DFT results

compound; symmetry; system; functional; remark; result
4H-carborundum; -; H_i–Va_C complex, k configuration on the C sublattice, M(q = 0) = 1 μ_B, M(q = -1) = 0 μ_B; DFT-r2SCAN; this method missed its lab check; "acceptor ionization energy (0/−1) 2.23 eV; (0/−1) defect level below the bottom of the conduction band 0.38 eV"
β-gallium sesquioxide; #12; O_i–H_i complex, μ_tot(q = +1) = 0 μB, μ_tot(q = 0) = 1 μB; DFT-r2SCAN; "one charge is never the lowest (negative U); this method missed its lab check"; "(+1/0) defect level above the top of the valence band 2.00 eV; donor ionization energy (+1/0) 1.02 eV"
ordered Mg0.125Zn0.875Se; #216; Y_Mg, ordered alloy; HSE06 + a hydrogenic model with r2SCAN's band mass; "the host's gap may be too narrow; this method missed its lab check"; "(+1/0) defect level above the top of the valence band 2.47 eV; donor ionization energy (+1/0) 0.02 eV"
ordered AlSb0.75As0.25; #215; C_As, ordered alloy; r2SCAN+rVV10 with HSE06 band edges; "spin-orbit coupling matters here, and is left out; may be too deep; only probably shallow; this method missed its lab check"; "acceptor ionization energy (0/−1) 0.09 eV; (0/−1) defect level below the bottom of the conduction band 1.34 eV"
monoclinic hafnium(IV) oxide; -; Li_i–Ti_Hf complex, most stable geometry for each charge state; DFT-HSE06; not checked against measurements; "(+1/0) defect level above the top of the valence band 3.35 eV; pressure dependence of the (+1/0) level above EV, d(ET − EV)/dP 7 meV/GPa; ∂(E_CBM − ε(+1/0))/∂P -7 meV/GPa"
alpha-quartz silicon(IV) oxide; -; Zr_Si–Sn_Si complex, most stable geometry for each charge state; DD-r2SCAN; "the pair may not be bound; not checked against measurements"; "(+1/0) defect level above the top of the valence band 2.40 eV; pressure dependence of the (+1/0) level above EV, d(ET − EV)/dP 129 meV/GPa; ∂(E_CBM − ε(+1/0))/∂P 0 meV/GPa"
cubic lanthanum sesquioxide; #206; Ta_i; DD-RSH-CAM; "a lower state may be missing; spin-orbit coupling matters here, and is left out; less sure for a partly filled d or f shell; r2SCAN misplaces the host's 4f levels; an unsure finite-size correction; a charge may not be stable; the host's gap may be too wide; this method missed its lab check"; "(+5/+4) defect level above the top of the valence band 4.23 eV; (+5/+4) defect level below the bottom of the conduction band 1.98 eV"
an adatom of Sc on free-standing monolayer 2H-MoSe2; -; -; DFT-HSE06; "the same atoms are lower as another defect; such values missed their lab check"; "(+1/0) defect level above the top of the valence band 1.30 eV; donor ionization energy (+1/0) 0.67 eV; ε(+1/0) − E_vac -4.42 eV"
rutile magnesium difluoride; -; Au_i; DFT-HSE06; "a lower state may be missing; spin-orbit coupling matters here, and is left out; less sure for a partly filled d or f shell; the host's gap may be too narrow; the guest may have taken a host atom's site; this method missed its lab check"; "(+2/+1) defect level above the top of the valence band 2.83 eV; (+2/+1) defect level below the bottom of the conduction band 6.63 eV"
zinc-blende boron monoarsenide; -; Bi_B, μ_tot(q = +2) = 0 μB, μ_tot(q = +1) = 1 μB; DD-r2SCAN; -; "(+2/+1) defect level above the top of the valence band 0.58 eV; (+2/+1) defect level below the bottom of the conduction band 1.30 eV"
amorphous Si3N4 with one added Ag atom; -; ensemble mean over amorphous models, lowest-energy site in each; DD-PBE0 on r2SCAN geometries; "not checked against measurements; a learned potential made the glass; the guest binds to a flaw of the glass in some cells; a charge between them is left out, as it didn't stay on the guest"; (+1/−1) defect level above the top of the valence band 2.88 eV
wurtzite aluminium nitride; #186; Mg_Al–Ge_Al complex, most stable geometry for each charge state; DFT-r2SCAN; "the pair may not be bound; not checked against measurements"; "(0/−2) defect level above the top of the valence band 4.55 eV; pressure dependence of the (0/-2) level above EV, d(ET − EV)/dP 29 meV/GPa; ∂(E_CBM − ε(0/-2))/∂P 13 meV/GPa"